Computed values

formula  system  method  remark  e²qQ/h of ²⁷Al [MHz]  Voronoi spin population of the atom [electrons]
α-Al2O3  Ge_Al, charge -2, spin 1/2, about C3 symmetry, nucleus: Al with 6 O at 1.87 to 2.06 Å, 2.94 Å from the atom with the most spin  DD-PBE0 on HSE06 geometries  this charge is never the stable one  4.18  0.063